Calculated properties

## gallium nitride (GaN), interstitial H atom, charge 0, spin 1/2, about C3v symmetry, nucleus: Ga with 4 N at 1.94 to 1.96 Å, 3.8 Å from the atom with the most spin, mean of 3 alike
HSE06 results
remark: this charge is never the stable one; rough, as it's sensitive to the k-mesh; the isotropic part lacks core polarization
⁶⁹Ga A-tensor eigenvalue of least magnitude: 7.75 MHz
middle principal value of A(⁶⁹Ga) by magnitude: 8.20 MHz
⁶⁹Ga principal hyperfine coupling constant (largest in magnitude): 11.1 MHz